First-principles data

When SiC (polytype 4H, P63mc) with 3.8×10²⁰ cm⁻³ of N impurities at 0.781% occupancy of the C sublattice (periodic neutral impurity centers of 3m symmetry, hexagonal site with a first shell of 4 Si, pristine r2SCAN lattice vectors, non-SOC calculation) is calculated with r²SCAN (remark: not checked against measurements; another form is close in energy, and other methods may prefer it), the number of delocalised electrons contributed per dopant is 1.

We ran r²SCAN on interstitial O near the interface of SiO2 on Si(001) under 1.5% biaxial compression (6.0 Å into the amorphous SiO2 from interface 1, bonded to 2 Si at charge 0, bonded to 2 Si at charge -2) (remark: one site in one model; shallow levels aren't counted; probably a metastable form; the defect moves or rebonds away from this site; its depth differs with its charge) and found that its stable charge state throughout the Si band gap is -2 e.

We ran rev-vdW-DF2//r2SCAN+rVV10 on the reaction Ru(tmm)(CO)3 → Ru(tmm)(CO)2* + CO* (Ru(tmm)(CO)3 = tricarbonyl(trimethylenemethane)ruthenium) at a full inhibitor layer of butanethiol (bound by BuSH → C4H9* + S* + ½ H2; 2.7 per nm²) on bare tungsten(110) (1.48 nm² supercell) (remark: not checked against measurements; the inhibitors move aside, over an unknown barrier) and found that its ΔE‡ relative to the separated reactants is 0.27 eV, its reaction barrier from the adsorbed state is 0.78 eV, its change in transition-state energy on inhibition, inhibited minus uninhibited, most favourable site on each surface is 5.19 eV and its adsorbed-product state energy with respect to the isolated reactants is -0.72 eV.

We ran scalar-relativistic LDA on the O + Re system (two neutral atoms in free space) (lowest-energy electronic solution found, vs. two non-interacting atoms) (remark: not checked against measurements) and found that its pair potential V(r) at r = 0.2 Å is 9369.7 eV, its pair potential V(r) at r = 0.25 Å is 5742.6 eV, its pair potential V(r) at r = 0.3 Å is 3721.8 eV, its pair potential V(r) at r = 0.35 Å is 2478.5 eV, its pair potential V(r) at r = 0.4 Å is 1703.6 eV and its pair potential V(r) at r = 0.45 Å is 1207.5 eV.